Task: estimate the r2SCAN result for Sc$_{3}$CSb in No. 63.
Answer: interband part of Im ε(ω) at a photon energy of 3 eV 12 and interband part of Im ε(ω) at a photon energy of 5 eV 9.4

Task: estimate the r2SCAN+rVV10 result for C$_{14}$H$_{15}$IO$_{4}$S in No. 2.
Answer: valence-band hole effective mass at an angle of 11° to a 3.0 m_e, effective mass of holes at 23° to the ac-plane normal 21 m_e and effective hole mass 20° away from the [1$\bar{1}$$\bar{1}$] direction 47 m_e

Task: estimate the r2SCAN result for BaNi$_{9}$P$_{5}$ in No. 194.
Answer: interband part of Im ε(ω) at a photon energy of 0.5 eV 52, interband part of Im ε(ω) at a photon energy of 0.75 eV 31, interband part of Im ε(ω) at a photon energy of 1 eV 23, interband part of Im ε(ω) at a photon energy of 1.25 eV 20, interband part of Im ε(ω) at a photon energy of 1.5 eV 23 and interband part of Im ε(ω) at a photon energy of 2 eV 20

Task: estimate the r2SCAN+rVV10 result for BaSr2Ir in Cmcm.
Answer: electric field gradient (EFG) V$_{zz}$ at barium nuclei 3.15 ×10²¹ V/m², asymmetry parameter of the electric field gradient at Ba 0.62, absolute value of eQV_zz/h at the barium nucleus 18.0 MHz, highest nuclear quadrupole resonance frequency of barium 9.54 MHz, electric field gradient (EFG) V$_{zz}$ at strontium nuclei 2.97 ×10²¹ V/m² and asymmetry parameter of the electric field gradient at Sr 0.05

Task: estimate the r2SCAN result for NbV$_{3}$Ru$_{2}$ in No. 65.
Answer: partial DOS of Nb 4d states at E$_{F}$ per eV and Nb atom 0.27, partial DOS of V 3d states at E$_{F}$ per eV and V atom 0.71 and partial DOS of Ru 4d states at E$_{F}$ per eV and Ru atom 0.26

Task: estimate the r2SCAN+rVV10 result for Fr$_{2}$NaI in No. 123.
Answer: ⟨V$_{Bader}$⟩(Fr) 55.0 Å3, ⟨V$_{Bader}$⟩(Na) 69.6 Å3 and ⟨V$_{Bader}$⟩(I) 58.5 Å3

Q: What does r2SCAN give for Ca$_{3}$Ni$_{4}$Ge$_{4}$ in No. 71?
A: The real permittivity ε′ at 633 nm is -5.1 and the ε$_{2}$ at 633 nm is 10.

Q: What does r2SCAN with spin–orbit coupling give for Ti$_{4}$VRu$_{3}$ in No. 47?
A: The V orbital moment for magnetization along the a axis is -0.018 Bohr magnetons and the orbital magnetic moment of vanadium with spins along the b axis is -0.019 Bohr magnetons.

Q: What does r2SCAN give for LaGa$_{4}$Am$_{3}$O$_{12}$ in No. 6?
A: The n(Ga 4p) per atom summed over filled states is 0.7, the mean energy of the filled gallium 4p states measured from the valence band edge is -5.50 eV, the n(Am 6d) per atom summed over filled states is 1.1, the mean energy of the filled americium 6d states measured from the valence band edge is -4.50 eV, the n(Am 5f) per atom summed over filled states is 6.2 and the mean energy of the filled americium 5f states measured from the valence band edge is -0.85 eV.

Q: What does r2SCAN give for Ti$_{5}$In$_{2}$Al in No. 139?
A: The elastic constant C$_{11}$ is 141 GPa, the elastic constant C$_{12}$ is 112 GPa, the elastic constant C$_{13}$ is 67.4 GPa, the elastic constant C$_{33}$ is 169 GPa, the elastic constant C$_{44}$ is 84.9 GPa and the elastic constant C$_{66}$ is 88.4 GPa.

Q: What does r2SCAN give for SrRhCuIn in No. 160?
A: The shortest Rh–In bond length is 2.63 angstrom, the shortest Cu–In bond length is 2.66 angstrom and the shortest Sr–Cu bond length is 2.96 angstrom.

Q: What does r2SCAN give for EuCu in Pm-3m?
A: The density of states at the Fermi level is 1.03 per eV per atom.

Task: estimate the r2SCAN result for LaFeC$_{2}$ in No. 76.
Answer: mean Bader charge on lanthanum atoms 1.63 e, mean Bader charge on iron atoms 0.39 e and mean Bader charge on carbon atoms -1.01 e

Q: What does r2SCAN give for Rb2KAlF6 in Fm-3m?
A: The electron DOS mass m$_{de}$ is 0.50 m_e, the effective DOS N$_{c}$ (T = 300 K) is 9e+18 cm^-3, the energy separation to the next conduction band is 2.14 eV, the m$_{h}$ is 11 m_e, the m$_{h}$* (DOS) is 27 m_e and the effective valence band density of states (300 K) is 3.6e+21 cm^-3.

Task: estimate the r2SCAN result for MgTi$_{2}$Ni$_{3}$ in No. 123.
Answer: λ$_{dip}$ (reflectance) 590 nm and reflectance R(λ$_{dip}$) 41 %

Q: What does r2SCAN give for Ba2IrPtGe in P4/nmm?
A: The real permittivity ε′ at 633 nm is 6.9 and the ε$_{2}$ at 633 nm is 9.6.